Co3Mo3Pt2 (No. 25) by MACE-MPA-0 (machine-learned potential) => cell volume per atom 14 Å^3/atom
CrGaF6 (R-3) by HSE => maximum spin magnetic moment on a single atom 2.858 μ_B
Sn7C7Si2 (P3m1) by GGA-PBEsol => cell volume per atom 17 Å^3/atom
PuSi3 (P4/mmm) by HSE => computed energy band gap 0.0 eV
CoAu2Cu3Sn6 (No. 156) by GGA-PBEsol => cell volume per atom 19 Å^3/atom
zirconium trisulfide (ZrS3) (No. 63), uniaxially strained by +1% along [001] by LDA => CBM effective mass 0.72 m₀
Li2MgBr4 (Cmmm) by HSE => ΔE_f -1.7 eV atom⁻¹
VMnFeGa (No. 216) by PET-OMat-S (machine-learned potential) => ΔE_f -0.3 eV atom⁻¹